Compound, System, Functional, Remark, Initial-state P 2p binding-energy shift from the perfect crystal (mean over 4 atoms 2.4 Å from the defect's centre) [eV], Initial-state Ga 2p binding-energy shift from the perfect crystal (mean over 12 atoms 3.9 Å from the defect's centre) [eV]
cubic gallium phosphide, "tantalum at the gallium position, charge +2", r²SCAN, "such values missed their lab check, which had only other elements; one k-point can split like atoms by about 0.3 eV", 0.68, 0.70